Computed values

Q: What does r2SCAN+rVV10 give for an M-phase (P21/c) HfO₂ (1̄11) film with 6 layers of metal ions and vacuum on both sides (bare, doped with 1 Mg for Hf and 1 O vacancy per 44 Å² cell, dopants in the middle layers) (remark: not checked against measurements)?
A: The solution energy (taking up rock-salt MgO and giving off monoclinic HfO2) is 2.2 eV per Mg and the magnitude of the change on doping in the vacuum-level step is 0.20 eV.